First-principles data

compound; symmetry; theory; remark; total magnetic moment per atom [Bohr magnetons per atom]
Al4RhLaSi2; P4/mmm, #123; GGA-PBE; -; 0.0
NiV2O6; C2/m; r2SCAN+U; the magnetic order is undecided; 0.0
NbI3Br2; P63/mmc, #194; optB86b-vdW; -; 0.0
ScLiGe2O6; C2/c, #15; r²SCAN; -; 0.0
Be6Ni11Y2; R-3m, #166; r²SCAN; -; 0.0
Co6IrPd; Fm-3m; GGA-PBE; -; 1.4
Pb2BO3Br; P321, #150; r2SCAN+rVV10; -; 0.0
TiMnSi; Pnma; r²SCAN; -; 0.0
SnPt3Li6; R3m, #160; r²SCAN; -; 0.0
ZnNaGeF7; Ima2, #46; HSE; -; 0.0
Fe7TiO12; R-3m; r2SCAN+U; the magnetic order is undecided; 0.5
CoNa2GeO4; Pc, #7; r²SCAN; the magnetic order is undecided; 0.4
TiNiGa; P63/mmc; GGA-PBE; -; 0.0
CrAsTe3; Pmc21, #26; r2SCAN+rVV10; -; 0.0
YAu9; P4/m; r²SCAN; -; 0.0
CoCa4O5; C2/m, #12; r2SCAN+U+rVV10; the magnetic order is undecided; 0.3